1. CuAu2TaTe4 [P-42m], temperature: 600, carriers: electrons, doping: 19: r2SCAN's bands with HSE06's correction to the gap (with spin-orbit coupling) calculated band gap with SOC 1.42 eV
2. Ba2Al6SnTe12 [C2]: HSE06 calculated band gap with SOC 2.16 eV
3. CdAlSiAs3 [P21]: HSEsol calculated band gap with SOC 1.83 eV, energy above the lowest-energy combination of other phases 10 meV/atom
4. Sn2TeSe [P21/m], temperature: 900, carriers: electrons, doping: 19: r2SCAN's bands with HSE06's correction to the gap (with spin-orbit coupling) calculated band gap with SOC 0.91 eV
5. Ca4SbBr5 [P2/m]: derived from HSE06 and from r2SCAN's bands fitted to HSE06's (with spin-orbit coupling) calculated band gap with SOC 2.05 eV
6. ordered W0.5Mo0.5I2 [Cmc21], temperature: 600, carriers: holes, doping: 19: r2SCAN's bands with HSE06's correction to the gap (with spin-orbit coupling) calculated band gap with SOC 2.54 eV
7. CdSb2O4 [P42/mbc], temperature: 900, carriers: holes, doping: 19: r2SCAN's bands with HSE06's correction to the gap (with spin-orbit coupling) calculated band gap with SOC 3.71 eV
8. Li5Sc4TaIr4HgSn5 [I-4]: r2SCAN calculated band gap with SOC 1.20 eV